First-principles data

F–Si(O)(O)–O–Si(NH)–H dimers at +1% strain by DFT-PBE => strain and steric energy penalty 1.15 eV per dimer, ionization potential (IP) 5.21 eV
Cl-Si(O)-Si-CH3 dimer (applied strain: +1%) by DFT-PBE => strain and steric energy penalty 0.93 eV per dimer, ionization potential (IP) 4.91 eV
F–Si(O)–O–Si–NH2 dimers at +1% strain by DFT-PBE => strain and steric energy penalty 0.23 eV per dimer, ionization potential (IP) 5.24 eV
H–Si(O)–NH–Si(O)–F dimers at +2% strain by DFT-PBE => strain and steric energy penalty 1.14 eV per dimer, ionization potential (IP) 4.78 eV
F–Si(O)(O)–O–Si–Br dimers at +1% strain by DFT-PBE => strain and steric energy penalty 0.43 eV per dimer
H2N–Si(μ-O)Si(CH2)–NH2 dimer subjected to +2% strain by DFT-PBE => strain and steric energy penalty 0.92 eV per dimer, ionization potential (IP) 3.34 eV
HO–Si(NH)–O–Si–PH2 dimers at +0.5% strain by DFT-PBE => strain and steric energy penalty 0.73 eV per dimer, ionization potential (IP) 4.65 eV
H-Si(O)(O)-O-Si(CH2)-CH3 surface dimer strained by +0.5% by DFT-PBE => strain and steric energy penalty 1.76 eV per dimer
Si–Si dimer with its dangling bonds capped by –Cl (left) and –CH3 (right) by DFT-PBE => strain and steric energy penalty 0.08 eV per dimer, ionization potential (IP) 4.81 eV
+1.5% strained Si surface made up of Cl-Si-Si-H dimers by DFT-PBE => strain and steric energy penalty 0.04 eV per dimer, ionization potential (IP) 5.25 eV
H2N–Si–Si–Br dimers at +1.5% strain by DFT-PBE => strain and steric energy penalty -0.03 eV per dimer, ionization potential (IP) 4.66 eV
H–Si(O)–Si–F dimers by DFT-PBE => strain and steric energy penalty 1.23 eV per dimer, ionization potential (IP) 5.65 eV
HO–Si–O–Si(NH)–F dimer under −1% strain by DFT-PBE => strain and steric energy penalty 0.60 eV per dimer, ionization potential (IP) 4.86 eV
surface with Cl–Si(O)(O)–S–Si–OH dimers at an applied strain of −1.2% by DFT-PBE => strain and steric energy penalty 1.12 eV per dimer, ionization potential (IP) 4.98 eV
−1% strained surface of F–Si–NH–Si–NH2 dimers by DFT-PBE => strain and steric energy penalty -0.03 eV per dimer, ionization potential (IP) 4.38 eV
+1% strained Si surface made up of H-Si-Si-F dimers by DFT-PBE => strain and steric energy penalty 0.13 eV per dimer, ionization potential (IP) 5.46 eV
H3CO–Si(μ-O)Si(CH2)–SH dimer unit by DFT-PBE => strain and steric energy penalty 1.13 eV per dimer
F-Si-CH2-Si(NH)(O)-H surface dimer at −1% strain by DFT-PBE => strain and steric energy penalty 1.55 eV per dimer, ionization potential (IP) 4.07 eV
NH-bridged silicon dimer with H3C (left) and Br (right) terminations at +0.5% strain by DFT-PBE => strain and steric energy penalty 0.75 eV per dimer, ionization potential (IP) 4.53 eV
HO–Si–NH–Si–CN surface dimer under −1% strain by DFT-PBE => strain and steric energy penalty 0.15 eV per dimer, ionization potential (IP) 5.96 eV
surface with NC–Si(O)–O–Si–F dimers at a strain of +1.5% by DFT-PBE => strain and steric energy penalty 0.80 eV per dimer
Cl–Si(O)–Si–Br dimer structure subjected to −0.45% applied strain by DFT-PBE => strain and steric energy penalty 1.06 eV per dimer, ionization potential (IP) 5.56 eV
F–Si(O)–O–Si–CH3 dimers at +0.5% strain by DFT-PBE => strain and steric energy penalty 0.54 eV per dimer, ionization potential (IP) 5.16 eV
HO–Si–Si–F surface dimer by DFT-PBE => strain and steric energy penalty 0.15 eV per dimer, ionization potential (IP) 5.18 eV